Simulation summary

Task: estimate the PBEsol at r²SCAN's lattice result for a pair made of nitrogen substituting for oxygen and tungsten substituting for indium (NO–WIn) in InGaZnO<sub>4</sub> (P2/m, no. 10) (Cs-symmetry configuration with q = +2, row-wise Ga–Zn order).
Answer: bond length N-W (at the defect) 1.816 Å